Simulation summary

- α-cristobalite SiO2(101) with 4.9 single silanols per nm², band of the C-C stretch of CH bonded to two C and Hf (mixed with the bend of CH bonded to two C and Hf; 2 modes per cell) at the reacting site after the step O-H* + HfCp(NMe2)3 → O-Hf(C5H5)(NMe2)2* + HNMe2, 1.6 nm² cell: rev-vdW-DF2 (remark: such values missed their lab check in r2SCAN+rVV10; the product may have lower forms) intensity-weighted average harmonic wavenumber 1364 cm-1